cubic Au₂Na (No. 227), cadmium dopant on a sodium site (CdNa), substitution level 1/8 / PET-OMAD-S (machine-learned potential) / substitutional energy 0.67 eV
rhombohedral ordered Mg₀.₅Zn₀.₅O (No. 166), neutral vacant zinc site (VZn), -1.6% equibiaxial strain in (0001) ∥ cubic {111}, supercell size: 28 atoms / PBE / mean outward relaxation of the nearest neighbours around the defect 0.126 angstrom / largest host-atom relaxation distance 0.129 angstrom